The reaction P2(g) → P2* (adsorption of a growth species) on H-covered GaP(001)-2×2 (one H on each dimer, 1.18 nm² cell) was studied in r²SCAN+rVV10, where its shortest bond from the adsorbed P to the surface's P equals 2.23 Å and its shortest bond from the adsorbed P to the surface's Ga equals 2.64 Å.
Within r²SCAN ΔSCF on HSE06 geometries, an O atom (bonded to 1 Si at 1.59 Å and 1 In at 2.00 Å with an angle of 144°; 2.6 Å from the defect's centre; 1.1 Å into the amorphous SiO2 from the interface) at an O vacancy (charge +2; 1.3 Å into the amorphous InGaZnO4 from the interface) in a stack of amorphous InGaZnO4 capped with amorphous SiO2 (remark: atoms' shifts narrowly missed their lab check; one small model of the interface; includes a wider rearrangement of the stack; atoms move off their sites; includes this model's interface dipole; not converged with the cell's size) is found to have an O 1s binding energy shift relative to the average inside the defect-free amorphous InGaZnO4 of 0.65 eV.